1. In-doped zinc-blende AlN (8.33% of cations replaced), fully relaxed, single Al44In4N48 SQS: DFT (LDA) (remark: the same calculation in HSE06 missed its lab check) calculated bandgap (counting any defect levels) 3.1 eV
2. layered hexagonal (held flat) AlN with Zn on 6.25% of the cation sites and Mo on 2.08% of the cation sites, stress-free, one quasi-random Al44Zn3MoN48 cell: r²SCAN+rVV10 (remark: the same calculation in HSE06 missed its lab check) calculated bandgap (counting any defect levels) 0.8 eV
3. polar orthorhombic (Pca21) ZrO2 with Ti on 6.25% of the cation sites, clamped to the polar phase's (001) plane at +1% biaxial strain, in its own lowest orientation, one quasi-random Zr30Ti2O64 cell: DFT (LDA) (remark: not checked against measurements) calculated bandgap (counting any defect levels) 3.0 eV
4. antipolar Pbca phase of Hf0.5Zr0.5O2, film constrained in plane to the (111) net of the polar phase, biaxially strained by -3%, own lowest-energy orientation, alloy modeled by one Hf16Zr16O64 SQS: DFT (LDA) (remark: not checked against measurements) calculated bandgap 4.0 eV
5. La,Ce-codoped polar orthorhombic (Pca2_1) ZrO2 with La on 6.25% and Ce on 3.12% of the cation sites and compensating vacancies on 1.56% of the O sites, fully relaxed, single Zr29La2CeO63 SQS: HSE06 on r²SCAN+rVV10 geometries (remark: not checked against measurements) calculated bandgap (counting any defect levels) 4.0 eV
6. 2D Ga2Se3 monolayer of the α-In2Se3 structure type, subjected to -2% biaxial strain, after structural optimization of a polar input geometry, tetracoordinate metal beneath hexacoordinate metal: HSE06 on r²SCAN+rVV10 geometries (remark: not checked against measurements) calculated bandgap 1.8 eV
7. perovskite-structured SrZrO3, Pnma phase, (110) film biaxially strained by -2%: DFT-PBEsol (remark: not checked against measurements) calculated bandgap 3.8 eV
8. Mg-doped rutile TiO2 with 1 Mg replacing Ti and 1 O vacancy per 16 formula units, lowest-energy configuration found, relaxed to zero stress, space group Cm: HSE06 on r²SCAN+rVV10 geometries (remark: not checked against measurements) calculated bandgap 3.5 eV
9. wurtzite AlN co-doped with Ca (12.5% of cation sites) and Si (12.5% of cation sites), fully relaxed, single Al36Ca6Si6N48 SQS: DFT (r2SCAN) (remark: the same calculation in HSE06 missed its lab check) calculated bandgap (counting any defect levels) 3.0 eV
10. wurtzite AlN co-doped with Mg on 2.08% of cation sites and O on 2.08% of anion sites, fully relaxed, single Al47MgN47O SQS: HSE06 on r²SCAN+rVV10 geometries (remark: this method missed its lab check) calculated bandgap (counting any defect levels) 5.5 eV
11. Hf0.5Zr0.5O2 in the tetragonal P42/nmc structure with Dy replacing 12.5% of the cations, charge-balanced by vacancies on 3.12% of the O sites, fully relaxed, single Hf14Zr14Dy4O62 SQS: HSE06 on r²SCAN+rVV10 geometries (remark: not checked against measurements; the tetragonal cell is distorted, and is tetragonal only on average; nearer to cubic than to tetragonal; 4f levels left out) calculated bandgap (counting any defect levels) 5.6 eV
12. monolayer NbOBr2 in the NbOI2 structure, at +4% strain along the halogen-bridged axis with the other axis held, relaxed from a polar start: HSE06 on r²SCAN+rVV10 geometries (remark: not checked against measurements) calculated bandgap 1.7 eV
13. BaTiO3 in the hexagonal 4H structure, P21, zero stress: HSE06 on r²SCAN+rVV10 geometries (remark: not checked against measurements; the 4H hexagonal cell's phonons weren't tested) calculated bandgap 3.6 eV
14. P21/c-HfO2, on a (111) polar-phase template at -2% epitaxial strain, each phase in its own minimum-energy orientation: DFT-PBEsol (remark: not checked against measurements; the monoclinic phase is strongly distorted) calculated bandgap 4.5 eV
15. Y,Ce-codoped polar orthorhombic (Pca2_1) HfO2 with Y on 12.5% and Ce on 6.25% of the cation sites and compensating vacancies on 3.12% of the O sites, fully relaxed, single Hf26Y4Ce2O62 SQS: hybrid DFT (HSE06) (remark: not checked against measurements; the polar phase is strongly distorted) calculated bandgap (counting any defect levels) 3.7 eV
16. Pca2₁ Hf0.5Zr0.5O2 with 12.5% Gd on cation sites, compensated by vacancies on 3.12% of O sites, (001) growth plane, +2% biaxial strain, disorder represented by a single quasi-random Hf14Zr14Gd4O62 supercell: HSE06 on r²SCAN+rVV10 geometries (remark: not checked against measurements; 4f levels left out) calculated bandgap (counting any defect levels) 5.2 eV
17. monoclinic Hf0.5Zr0.5O2 (P21/c) with 3.12% of its metal sites occupied by Si and 3.12% of its O sites empty, the vacancies being uncompensated, fully relaxed, single Zr16Hf15SiO62 SQS: DFT (LDA) (remark: not checked against measurements) calculated bandgap (counting any defect levels) 0.7 eV
18. non-polar Pbcn phase of HfO2 with 12.5% of the cations replaced by Ce, fully relaxed, single Hf28Ce4O64 SQS: r²SCAN+rVV10 (remark: not checked against measurements) calculated bandgap (counting any defect levels) 2.4 eV
19. V/N co-substituted tetragonal HfO2 of space group P42/nmc, with V on 3.12% of cation sites and N on 1.56% of anion sites, fully relaxed, single Hf31VO63N SQS: HSE06 on r²SCAN+rVV10 geometries (remark: not checked against measurements; the tetragonal cell is distorted, and is tetragonal only on average) calculated bandgap (counting any defect levels) 4.1 eV
20. perovskite SrTiO3 with 1 Ti replaced by Ce in a supercell of 4 formula units, P1, zero stress: DFT (LDA) (remark: not checked against measurements) calculated bandgap 2.3 eV
21. wurtzite GaN with 50% In on the cation sublattice, zero stress, one Ga24In24N48 SQS supercell, coherent switching path through the planar layered-hexagonal structure: HSE06 on r²SCAN+rVV10 geometries calculated bandgap (at the transition state) 1.6 eV
22. wurtzite-structure AlN alloyed with La at 25% cation-site occupancy, La atoms filling entire columns along c, no applied stress or strain, modeled with an Al36La12N48 cell: HSE06 on r²SCAN+rVV10 geometries (remark: this method missed its lab check) calculated bandgap (counting any defect levels) 3.2 eV
23. tetragonal (P42/nmc) ZrO2 with Si on 6.25% of the cation sites, clamped to the polar phase's (111) plane at +3% biaxial strain, in its own lowest orientation, one quasi-random Zr30Si2O64 cell: HSE06 on r²SCAN+rVV10 geometries (remark: not checked against measurements; the tetragonal cell is distorted, and is tetragonal only on average) calculated bandgap (counting any defect levels) 5.6 eV
24. 4 ML thick MoSe2 film stacked as AbA-CaC-AcA-CbC, stacking sequence read from the bottom up, capital letters denote anions: HSE06 on r²SCAN+rVV10 geometries (remark: not checked against measurements) calculated bandgap 1.5 eV
25. 6-layer stack of H-MoTe2 in AbA BcB CaC AbA BcB CaC stacking, stacking sequence read from the bottom up, capital letters denote anions: optB86b-vdW (remark: not checked against measurements) calculated bandgap 0.7 eV
26. Gd-substituted Al0.67Sc0.33N in the rocksalt structure (Gd cation-site fraction 16.7%), fully relaxed, single Al24Sc16Gd8N48 SQS: DFT-PBEsol (remark: the same calculation in HSE06 missed its lab check; 4f levels left out) calculated bandgap (counting any defect levels) 0.6 eV
27. tetragonal (P42/nmc) ZrO2 with Gd on 3.12% of the cation sites, Ga on 3.12% of the cation sites and compensating vacancies on 1.56% of the O sites, stress-free, one quasi-random Zr30GdGaO63 cell: hybrid DFT (HSE06) (remark: not checked against measurements; 4f levels left out) calculated bandgap (counting any defect levels) 5.7 eV
28. perovskite-structured GdScO3, biaxially strained (001) film, ε = -2%, space group P21/m: DD-PBE0 on r²SCAN+rVV10 geometries (remark: not checked against measurements; 4f levels left out) calculated bandgap 6.5 eV
29. layered hexagonal (held flat) AlN with Sc on 41.7% of the cation sites, with the dopants confined to every second basal plane, stress-free, Al28Sc20N48 cell: HSE06 on r²SCAN+rVV10 geometries (remark: this method missed its lab check) calculated bandgap (counting any defect levels) 3.2 eV
30. antipolar Pbca ZrO2 co-doped with 3.12% Al and 3.12% Ga on the cation sublattice and charge-compensated by 1.56% vacancies on the O sublattice, fully relaxed, single Zr30AlGaO63 SQS: HSE06 on r²SCAN+rVV10 geometries (remark: not checked against measurements) calculated bandgap (counting any defect levels) 5.2 eV
31. defective TiO2 (structure type α-PbO2) with 1 O missing and 2 Ti substituted by Sc in 16 f.u., most favorable arrangement found, P1 symmetry, no external stress: HSE06 on r²SCAN+rVV10 geometries (remark: not checked against measurements; the α-PbO2-type cell's phonons weren't tested) calculated bandgap 4.2 eV
32. planar-constrained hexagonal h-AlN with 16.7% of the cations replaced by Lu, εxx = εyy = +1% referred to the wurtzite phase's (0001) plane, one SQS realization, Al40Lu8N48: DFT-PBEsol (remark: the same calculation in HSE06 missed its lab check) calculated bandgap (counting any defect levels) 2.1 eV